## MIM structure with a monoclinic HfO2(010) dielectric and TiN(001) electrodes, Hf atom (bonded to 6 O at 1.98 to 2.40 Å and 1 N at 2.51 Å; 3.7 Å from the defect's centre; 2.7 Å into the monoclinic HfO2(010) from the electrode's outer plane) at Ti on Hf's site (3.3 Å into the monoclinic HfO2(010) from the electrode's outer plane) in a stack
PBEsol ΔSCF on r2SCAN geometries results
remark: atoms' shifts narrowly missed their lab check; one small model of the interface; the stack has a lower, rebuilt form; includes a wider rearrangement of the stack; without the defect, a final state screened by an electron from the metal, up to 1 eV under the poorly screened one; a final state screened by an electron from the metal, up to 1 eV under the poorly screened one; the frozen core made Hf's shifts 21% too large in test molecules
change in the same atom's Hf 4f binding energy on introducing the defect: 0.49 eV
contribution of initial-state effects to the hafnium 4f XPS shift compared with the same atom without the defect: 0.43 eV
ΔEB^final(Hf 4f), screening term only, vs. the same atom without the defect: 0.06 eV

## baddeleyite-type HfO2, Se dopant on an O site (Se_O), charge +2, on the O site with 3 Hf at 2.04 to 2.14 Å, atom: Hf with 6 O at 2.03 to 2.22 Å and 1 Se at 2.63 Å, 2.3 Å from the defect
r2SCAN ΔSCF results
remark: such values missed their lab check, which had only other elements; the frozen core may make Hf's shifts 10 to 20% too large
Hf 4f core-level binding energy shift from the defect-free crystal: 0.36 eV
Hf 4f BE shift due to initial-state effects, relative to the perfect lattice: 0.56 eV
screening contribution to the Hf 4f binding-energy shift with respect to the pristine crystal: -0.20 eV